Computed values

rhombohedral ordered Ga0.6Al0.4P0.6As0.4 in R3m, No. 160, +1.5% shear strain between [0001] and [1-100] | DFT-PBEsol | nearest-neighbor distance averaged over all atoms 2.382 Å | distance from aluminum to the closest atom in its first coordination shell 2.367 Å | distance from Al to its farthest first-shell neighbor 2.426 Å